Computed values

Task: estimate the HISS result for ReRhCoSi (F-43m, cubic).
Answer: mean density of states in a window of roughly ±0.2 eV centred on E$_F$ 0.197 states/eV per atom, spin polarisation in the vicinity of the Fermi level 99.73 %, shear modulus (VRH average) 74.70 GPa, E$_{Hill}$ 203.6 GPa, single-crystal elastic constant C11 309.1 GPa and single-crystal elastic constant C12 215.7 GPa

Q: What does r²SCAN give for Ga3AlP2Sb2 (P3m1)?
A: The mean density of states in a window of roughly ±0.2 eV centred on E$_F$ is 0.020 states/eV per atom.

Q: What does mBEEF give for Sr$_2$ZnSi$_3$ (Cm, monoclinic)?
A: The mean density of states in a window of roughly ±0.2 eV centred on E$_F$ is 0.199 states/eV per atom.

Task: estimate the r2SCAN+rVV10 result for NbSn$_2$S$_6$ (R-3, rhombohedral).
Answer: mean density of states in a window of roughly ±0.2 eV centred on E$_F$ 0.251 states/eV per atom

Q: What does DFT-LDA give for NiIn2 (I4/mcm) (on the lattice of IrIn2)?
A: The mean density of states in a window of roughly ±0.2 eV centred on E$_F$ is 0.478 states/eV per atom.

Task: estimate the optB88-vdW result for BaLaAu$_2$Zn$_2$ (P-3m1, trigonal).
Answer: mean density of states in a window of roughly ±0.2 eV centred on E$_F$ 0.653 states/eV per atom

Task: estimate the r²SCAN result for PbSi$_4$C (Imm2, orthorhombic) (-3.6% [010] uniaxial strain, lateral dimensions fixed).
Answer: mean density of states in a window of roughly ±0.2 eV centred on E$_F$ 0.244 states/eV per atom and stress along the uniaxial loading direction (positive for tension) -6.851 GPa

Task: estimate the r²SCAN result for Ta$_2$VRh (P4/mmm, tetragonal).
Answer: mean density of states in a window of roughly ±0.2 eV centred on E$_F$ 0.820 states/eV per atom and average v$_F$ 3.486 10⁵ m/s

Q: What does HSE give for RhPdCuAl (F-43m, cubic) ((111) in-plane biaxial strain of +3%, no out-of-plane cell relaxation)?
A: The mean density of states in a window of roughly ±0.2 eV centred on E$_F$ is 0.164 states/eV per atom, the average v$_F$ is 9.919 10⁵ m/s, the ΔE vs. the undeformed cell is 29.21 meV per atom and the average in-plane stress (tensile positive) is 10.92 GPa.

Q: What does AM05 give for B$_4$N$_2$PAs (R3m, rhombohedral) (+2.4% [11-20] uniaxial strain, lateral dimensions fixed)?
A: The mean density of states in a window of roughly ±0.2 eV centred on E$_F$ is 0.018 states/eV per atom.

Task: estimate the HSE result for AgAl5 (P1) (remark: doubtful).
Answer: mean density of states in a window of roughly ±0.2 eV centred on E$_F$ 0.372 states/eV per atom

Q: What does DFT-LDA give for Ti3Mo2Rh (P4/mmm)?
A: The mean density of states in a window of roughly ±0.2 eV centred on E$_F$ is 0.968 states/eV per atom.

Q: What does r²SCAN give for Ba$_2$FeO$_2$F$_2$ (I4/mmm, tetragonal) (fixed Sr$_2$FeO$_2$F$_2$ cell)?
A: The mean density of states in a window of roughly ±0.2 eV centred on E$_F$ is 0.106 states/eV per atom, the spin polarisation in the vicinity of the Fermi level is -48.39 % and the largest single-site spin moment (m$_{max}$) is 3.281 Bohr magnetons.

Task: estimate the mBEEF result for AgSn2 (C2/m).
Answer: mean density of states in a window of roughly ±0.2 eV centred on E$_F$ 0.383 states/eV per atom

Task: estimate the r2SCAN+rVV10 result for CrMn$_2$Ru (Fm-3m, cubic) (remark: doubtful).
Answer: mean density of states in a window of roughly ±0.2 eV centred on E$_F$ 0.933 states/eV per atom, average v$_F$ 2.404 10⁵ m/s, spin polarisation in the vicinity of the Fermi level 62.48 % and largest single-site spin moment (m$_{max}$) 3.663 Bohr magnetons

Task: estimate the WC result for D0a TiCu$_3$ (uniaxially strained by -1% along [010]).
Answer: mean density of states in a window of roughly ±0.2 eV centred on E$_F$ 0.665 states/eV per atom

Task: estimate the SCAN result for V$_6$RuPd (Pm-3, cubic).
Answer: mean density of states in a window of roughly ±0.2 eV centred on E$_F$ 0.711 states/eV per atom

Q: What does GGA-PBEsol give for ZrNiZnAl (P-3m1)?
A: The mean density of states in a window of roughly ±0.2 eV centred on E$_F$ is 0.471 states/eV per atom, the shear modulus (VRH average) is 66.95 GPa, the E$_{Hill}$ is 171.8 GPa, the single-crystal elastic constant C11 is 232.3 GPa, the single-crystal elastic constant C12 is 87.81 GPa and the single-crystal elastic constant C13 is 81.16 GPa.

Task: estimate the HSE result for CdLaYAl (F-43m, cubic).
Answer: mean density of states in a window of roughly ±0.2 eV centred on E$_F$ 0.546 states/eV per atom, average v$_F$ 4.308 10⁵ m/s, shear modulus (VRH average) 34.46 GPa, E$_{Hill}$ 85.93 GPa, single-crystal elastic constant C11 81.38 GPa and single-crystal elastic constant C12 44.14 GPa

Q: What does HSE give for rock-salt InP (under biaxial strain of -1% in the (110) plane)?
A: The mean density of states in a window of roughly ±0.2 eV centred on E$_F$ is 0.439 states/eV per atom, the average v$_F$ is 7.661 10⁵ m/s, the ΔE vs. the undeformed cell is 1.325 meV per atom and the average in-plane stress (tensile positive) is -1.266 GPa.

Q: What does GAM give for ZrNbZn6 (P4/mmm)?
A: The mean density of states in a window of roughly ±0.2 eV centred on E$_F$ is 0.542 states/eV per atom.

Q: What does DFT-LDA give for NbSi2 (Cmcm)?
A: The mean density of states in a window of roughly ±0.2 eV centred on E$_F$ is 0.424 states/eV per atom.

Q: What does HSE give for SrRuSn$_3$ (I4mm, tetragonal)?
A: The mean density of states in a window of roughly ±0.2 eV centred on E$_F$ is 0.602 states/eV per atom.

Q: What does BEEF-vdW give for CuAl$_4$ (R-3m, rhombohedral)?
A: The mean density of states in a window of roughly ±0.2 eV centred on E$_F$ is 0.375 states/eV per atom, the free-carrier plasma energy averaged over all directions is 8.717 eV, the intraband plasma frequency ω$_p$ (E ∥ ab) is 8.867 eV, the intraband plasma energy for polarisation parallel to the c axis is 8.408 eV, the ρ × λ (directional average) is 7.568 10⁻¹⁶ Ω m² and the ab-plane ρ × λ is 7.371 10⁻¹⁶ Ω m².

Task: estimate the r²SCAN result for Ti$_3$Mg$_5$ (Pmmm, orthorhombic).
Answer: mean density of states in a window of roughly ±0.2 eV centred on E$_F$ 0.645 states/eV per atom, spin polarisation in the vicinity of the Fermi level 4.21 % and largest single-site spin moment (m$_{max}$) 1.062 Bohr magnetons

Q: What does rMS-RPBEl give for omega-Nb (P6/mmm, hexagonal) (+3% [1-100] uniaxial strain, lateral dimensions fixed)?
A: The mean density of states in a window of roughly ±0.2 eV centred on E$_F$ is 1.013 states/eV per atom, the average v$_F$ is 4.418 10⁵ m/s, the ΔE vs. the undeformed cell is 11.44 meV per atom and the stress along the uniaxial loading direction (positive for tension) is 7.205 GPa.

Q: What does r²SCAN give for Au$_2$CuAl (Cmmm, orthorhombic) (fixed Pd$_2$CuAl cell)?
A: The mean density of states in a window of roughly ±0.2 eV centred on E$_F$ is 0.239 states/eV per atom, the average v$_F$ is 11.51 10⁵ m/s, the free-carrier plasma energy averaged over all directions is 8.430 eV and the ρ × λ (directional average) is 8.615 10⁻¹⁶ Ω m².

Q: What does r²SCAN give for SrZnInAl$_2$ (Imm2, orthorhombic)?
A: The mean density of states in a window of roughly ±0.2 eV centred on E$_F$ is 0.208 states/eV per atom, the free-carrier plasma energy averaged over all directions is 4.584 eV and the ρ × λ (directional average) is 23.06 10⁻¹⁶ Ω m².

Task: estimate the GGA-PBEsol result for TiCuGaAl (Pmmm, orthorhombic).
Answer: mean density of states in a window of roughly ±0.2 eV centred on E$_F$ 0.432 states/eV per atom and average v$_F$ 4.699 10⁵ m/s

Task: estimate the r2SCAN+SOC result for ZrCu$_2$Ni$_2$Ga (Imm2, orthorhombic) ((001) in-plane biaxial strain of +1%, no out-of-plane cell relaxation).
Answer: mean density of states in a window of roughly ±0.2 eV centred on E$_F$ 0.703 states/eV per atom

Q: What does r²SCAN give for Zr$_3$AlC (Pm-3m, cubic) (fixed Ti$_3$AlC cell)?
A: The mean density of states in a window of roughly ±0.2 eV centred on E$_F$ is 0.298 states/eV per atom.

Task: estimate the HSE result for Ti$_2$MoNi (Fm-3m, cubic).
Answer: mean density of states in a window of roughly ±0.2 eV centred on E$_F$ 0.318 states/eV per atom and average v$_F$ 5.321 10⁵ m/s